First-principles data

amorphous Ge16As9P7Se68 by r2SCAN with HSE06's shift (remark: a learned potential made the glass) => n (λ = 1550 nm) 2.594